Calculated properties

gas-phase dissociative ionization e⁻ + TaPhF4 → TaPhF3 + F⁺ + 2 e⁻ / ωB97M-V//ωB97X-D3(BJ) (remark: not checked against measurements) / thermochemical threshold energy at 0 K 23.54 eV
gas-phase dissociation HfBr(NMe2)3 → HfBr(NMe2)2 + NMe2 / B2GP-PLYP-D3(BJ)//ωB97X-D3(BJ) (remark: not checked against measurements) / bond dissociation energy at 0 K 4.33 eV
monoclinic IGZO (space group P2/m), nitrogen-for-oxygen substitution (N(O)), Ga and Zn ordered in rows, charge +1, spin 1, on the O site with 2 Ga and 2 Zn at a mean 1.99 Å, about Cs symmetry, nucleus: Ga with 4 O at 1.87 to 2.19 Å and 1 N at 1.95 Å, 1.95 Å from the atom with the most spin / DFT-HSE06 (remark: this charge is never the stable one; the isotropic part lacks core polarization) / isotropic ⁶⁹Ga hyperfine coupling a -85.4 MHz / axial ⁶⁹Ga hyperfine coupling b (A∥ = a + 2b) 1.11 MHz
tetragonal (P42/nmc) ZrO2 with Al on 6.25% of the cation sites and compensating vacancies on 1.56% of the O sites, clamped to the polar phase's (111) plane at +1% biaxial strain, in its own lowest orientation, one quasi-random Zr30Al2O63 cell / r²SCAN+rVV10 (remark: not checked against measurements) / shortest edge of the pseudocubic cell 5.078 Å / middle edge of the pseudocubic cell 5.082 Å / longest edge of the pseudocubic cell 5.220 Å
amorphous In-Ga-Zn-O (In:Ga:Zn = 4:2:3), Zn atom (bonded to 4 O; 3.52 Å from the defect) at an O vacancy holding two H (charge +2; as one H on metal and a hydroxyl; the missing O was bonded to 1 In, 1 Ga and 2 Zn; nearest metals Ga at 1.8 Å, Zn at 2.1 Å, In at 2.5 Å, Zn at 2.9 Å and Zn at 3.5 Å) / LAK on r²SCAN geometries (remark: such values missed their lab check; a learned potential made the glass) / quadrupole coupling C_Q of ⁶⁷Zn 4.4 MHz
hydroxylated (111) facet of bixbyite-structured In2O3 with 3.4 bridged OH groups/nm², band of the skeletal bend at Mo bonded to Cl and three O (mixed with the skeletal bend at In bonded to six O; 3 modes per cell) at the reacting site after the step O-H* + MoO2Cl2 → O-MoO2Cl* + HCl, slab model with a cell area of 1.8 nm² / r²SCAN+rVV10 (remark: the product may have lower forms) / share of the named motion in the band 55 %
the gas-phase reaction WOF4 → WOF3 + F / RPBE//PBE0-D3(BJ) / reaction enthalpy at 298 K 526.5 kJ/mol
amorphous Ta2O5, one H2O molecule, at one cell's bottleneck, in a ring of 6 Ta and 6 O atoms, centred 0.98 Å from the nearest atom of the undisturbed glass, closest contact H to O 1.75 Å / r²SCAN on r²SCAN+rVV10 geometries (remark: not checked against measurements; a learned potential made the glass; bonds of the glass change; for the intact gas, which may also react with the glass; a lower path may be missing; the top is approximate, as no saddle converged) / barrier to permeation (highest point of the easiest path through the glass, relative to the free gas) 0.83 eV / barrier to diffusion (highest point of the easiest path through the glass, relative to the lowest site) 1.52 eV